Calculated properties

PET-OMAD-S (machine-learned potential) run on cubic LiZrPdAl [F-43m] finished: lowest zone-center optical phonon frequency (negative if imaginary) = 172.2 cm^-1, directionally averaged lattice thermal conductivity κL at room temperature = 6.580 W m⁻¹ K⁻¹, directionally averaged lattice thermal conductivity at room temperature without isotope scattering = 6.793 W m⁻¹ K⁻¹
PBEsol run on cubic HfTiRu2 [Fm-3m], (001) biaxial strain, ε = -1.2% finished: lowest zone-center optical phonon frequency (negative if imaginary) = 184.9 cm^-1
PBEsol run on Zn3Ge5 [R-3m] finished: average volume per atom = 17.7 Å3/atom
HSE06 run on tetragonal ZnGa2SnAs4 [I-42m] finished: ΔHf = -0.36 eV per atom
LDA run on orthorhombic TaWRu3 [Cmcm] finished: electronic density of states near the Fermi level (within about 0.2 eV) = 0.727 states/eV per atom
HSE06 run on hexagonal Zr2Zn2GaGe [P-6m2] finished: lowest zone-center optical phonon frequency (negative if imaginary) = 75.36 cm^-1
MACE-MPA-0 (machine-learned potential) run on hexagonal Hf3PtAl3Si2 [P-62m] (remark: without LO-TO splitting) finished: highest-frequency Γ mode without LO–TO splitting = 354 cm^-1
r2SCAN+D4 run on tetragonal Rb2Ca2SbBi [P4mm] (remark: without LO-TO splitting) finished: highest-frequency Γ mode without LO–TO splitting = 196 cm^-1
HSE06 run on orthorhombic ZnYAl4 [Immm] finished: computed bandgap = 0.00 eV
LDA run on tetragonal CaPbF4 [P4/mmm] finished: Γ-point frequency of the computational cell's topmost phonon branch = 378.5 cm^-1, ΔH_mix relative to CaF2 (Fm-3m) and PbF2 (Fm-3m) = 20.57 meV atom⁻¹
r2SCAN run on orthorhombic NbTaAl [Imma] finished: density ρ = 9.470 g/cm^3, mean nearest-neighbour (NN) spacing = 2.774 Å, lattice parameter a = 5.211 Å, lattice constant b = 5.297 Å, c-axis lattice parameter = 7.644 Å, ⟨d⟩ from the Ta site to its 6 NNs = 2.660 Å
PBEsol run on tetragonal Ba3PtO4 [I4/mmm] finished: ΔHf = -2.15 eV per atom
PET-OMAD-S (machine-learned potential) run on rhombohedral ZnAlAsSe [R3m] finished: G_VRH = 32.95 GPa, Young's modulus (Voigt–Reuss–Hill average) = 84.56 GPa, C11 = 115.4 GPa, C12 = 43.10 GPa, C13 = 35.81 GPa, C33 = 125.2 GPa
DSH+SOC run on PbLaAgSeTe2 [Cmcm] finished: computed minimum vertical band gap = 1.443 eV
vdW-DF-C09 run on ScAgSe2 [P-421m] finished: average electron effective mass = 0.93 m₀
PBEsol run on tetragonal Mg4Zn2GeO8 [I4/mmm] finished: direction-averaged optical dielectric constant = 3.738, isotropically averaged refractive index n(λ → ∞) = 1.933, signed birefringence (nε − nω) = 0.005
MS-B86bl run on tetragonal MgYZr2C [P4/mmm] finished: electronic density of states near the Fermi level (within about 0.2 eV) = 0.677 states/eV per atom
PBEsol run on triclinic Cd4Hg2S4TeSe [P1], +4.5% biaxial strain parallel to (001), zero out-of-plane strain (remark: doubtful: the gap is so narrow that the bands may be crossed or inverted) finished: computed minimum vertical band gap = 0.041 eV
HSE06 run on rhombohedral NaPt2Se3 [R-3m] finished: computed minimum vertical band gap = 1.465 eV
r2SCAN+SOC run on monoclinic Zr4CO3 [P2/m] finished: electronic density of states near the Fermi level (within about 0.2 eV) = 0.325 states/eV per atom
rev-vdW-DF2 run on rhombohedral MgAl2Te4 [R-3m] finished: ΔHf = -0.55 eV per atom
HISS run on cubic Ti3Al [Pm-3m], constrained to the Ti3In lattice (remark: doubtful) finished: Fermi-surface average of vF = 3.270 10⁵ m/s
rVV10 run on Pd2Se2IBr3 [Pm] finished: lowest zone-center optical phonon frequency (negative if imaginary) = -54.49 cm^-1
r2SCAN run on monoclinic C2Si3 [Cm] finished: average volume per atom = 11.9 Å3/atom
optB88-vdW run on orthorhombic Pd4Au [Fmmm] finished: electronic density of states near the Fermi level (within about 0.4 eV) = 1.446 states/eV per atom
PBEsol run on Ge5C3 [R3m], on the lattice of Si5C3 finished: electronic density of states near the Fermi level (within about 0.2 eV) = 0.228 states/eV per atom
PBEsol run on trigonal WSi2C3 [P3m1] finished: ΔHf = 0.12 eV per atom
PBEsol run on hexagonal MgGa [P-6m2] finished: bulk modulus = 50 GPa
r2SCAN run on Cu2InAlS4 [I-42m] finished: computed minimum vertical band gap = 0.887 eV
SevenNet-0 (machine-learned potential) run on tetragonal K2SeI4 [I4/mmm] finished: average volume per atom = 45.4 Å3/atom
optB88-vdW run on orthorhombic CuIr3 [Cmmm], +2.4% strain applied along the [100] axis finished: computed bandgap = 0.00 eV
evGW0@r2SCAN run on tetragonal CsRbGeBr4 [I4mm], (110) biaxial strain, ε = +2% finished: computed bandgap = 2.47 eV